{"compound": "triclinic In2S3Si", "space_group": "P-1", "system": "n-type carriers", "method": "r²SCAN + SOC", "remark": "The undoped crystal's own electrons and holes change the coefficient by 10 μV/K or more up to 10¹⁸ per cm³ at 900 K, and the second set's often at heavier doping and lower temperature too. Those values hang on the gap, and on giving electrons and holes the same relaxation time. r2SCAN usually makes a gap too narrow. HSE06 gives these bands a gap of 1.02 eV", "Seebeck coefficient (1e+18 cm⁻³ doping, 300 K) [μV/K]": -510, "Seebeck coefficient (1e+19 cm⁻³ doping, 300 K) [μV/K]": -314, "Seebeck coefficient (1e+20 cm⁻³ doping, 300 K) [μV/K]": -131, "Seebeck coefficient (1e+21 cm⁻³ doping, 300 K) [μV/K]": -39}
{"compound": "triclinic AsIn3Te4Zn", "space_group": "P1", "system": "p-type carriers", "method": "HSE06 + SOC", "Seebeck coefficient (1e+18 cm⁻³ doping, 300 K) [μV/K]": 442, "Seebeck coefficient (1e+19 cm⁻³ doping, 300 K) [μV/K]": 255, "Seebeck coefficient (1e+20 cm⁻³ doping, 300 K) [μV/K]": 101, "Seebeck coefficient (1e+21 cm⁻³ doping, 300 K) [μV/K]": 28}
{"compound": "pyrite-type platinum dibismuthide", "space_group": "Pa-3", "system": "p-type carriers", "method": "r²SCAN + SOC", "remark": "The undoped crystal's own electrons and holes change the coefficient by 10 μV/K or more up to 10²¹ per cm³ at 300 K, up to 10²¹ at 600 K and up to 10²¹ at 900 K, and the second set's often at heavier doping and lower temperature too. Those values hang on the overlap, and on giving electrons and holes the same relaxation time. HSE06 gives these bands no gap", "Seebeck coefficient (1e+18 cm⁻³ doping, 300 K) [μV/K]": 9, "Seebeck coefficient (1e+19 cm⁻³ doping, 300 K) [μV/K]": 9, "Seebeck coefficient (1e+20 cm⁻³ doping, 300 K) [μV/K]": 11, "Seebeck coefficient (1e+21 cm⁻³ doping, 300 K) [μV/K]": 24}
{"compound": "hexagonal Ba4Nb2O9", "space_group": "P6_3/m", "system": "p-type carriers", "method": "HSE06 + SOC", "remark": "The holes are so heavy that they may hop rather than move in bands, which the calculation assumes", "Seebeck coefficient (1e+18 cm⁻³ doping, 300 K) [μV/K]": 744, "Seebeck coefficient (1e+19 cm⁻³ doping, 300 K) [μV/K]": 546, "Seebeck coefficient (1e+20 cm⁻³ doping, 300 K) [μV/K]": 348, "Seebeck coefficient (1e+21 cm⁻³ doping, 300 K) [μV/K]": 153}
{"compound": "α-lithium aluminum hydride", "space_group": "P2_1/c", "system": "p-type carriers", "method": "HSE06 + SOC", "Seebeck coefficient (1e+18 cm⁻³ doping, 300 K) [μV/K]": 564, "Seebeck coefficient (1e+19 cm⁻³ doping, 300 K) [μV/K]": 367, "Seebeck coefficient (1e+20 cm⁻³ doping, 300 K) [μV/K]": 180, "Seebeck coefficient (1e+21 cm⁻³ doping, 300 K) [μV/K]": 49}
{"compound": "monoclinic Cu2HgSSiTe3", "space_group": "Cm", "system": "p-type carriers", "method": "r²SCAN + SOC", "remark": "The undoped crystal's own electrons and holes change the coefficient by 10 μV/K or more up to 10¹⁸ per cm³ at 300 K, up to 10¹⁹ at 600 K and up to 10²⁰ at 900 K, and the second set's often at heavier doping and lower temperature too. Those values, of which some even have their sign reversed, hang on the gap, and on giving electrons and holes the same relaxation time. r2SCAN usually makes a gap too narrow. HSE06 gives these bands a gap of 0.70 eV", "Seebeck coefficient (1e+18 cm⁻³ doping, 300 K) [μV/K]": 345, "Seebeck coefficient (1e+19 cm⁻³ doping, 300 K) [μV/K]": 196, "Seebeck coefficient (1e+20 cm⁻³ doping, 300 K) [μV/K]": 86, "Seebeck coefficient (1e+21 cm⁻³ doping, 300 K) [μV/K]": 46}
{"compound": "orthorhombic Mg3N4W", "space_group": "Pmn2_1", "system": "p-type carriers", "method": "r²SCAN + SOC", "Seebeck coefficient (1e+18 cm⁻³ doping, 300 K) [μV/K]": 694, "Seebeck coefficient (1e+19 cm⁻³ doping, 300 K) [μV/K]": 496, "Seebeck coefficient (1e+20 cm⁻³ doping, 300 K) [μV/K]": 303, "Seebeck coefficient (1e+21 cm⁻³ doping, 300 K) [μV/K]": 140}
{"compound": "BaCaGe", "space_group": "Pnma", "system": "holes", "method": "HSE06 + SOC", "Seebeck coefficient (1e+18 cm⁻³ doping, 300 K) [μV/K]": 605, "Seebeck coefficient (1e+19 cm⁻³ doping, 300 K) [μV/K]": 406, "Seebeck coefficient (1e+20 cm⁻³ doping, 300 K) [μV/K]": 207, "Seebeck coefficient (1e+21 cm⁻³ doping, 300 K) [μV/K]": 63}